Simulation summary

HSEsol run on Ru2IrSi3 (P4/mmm), (101) surface, film thickness 11.2 Å finished: calculated E_g = 0.00 eV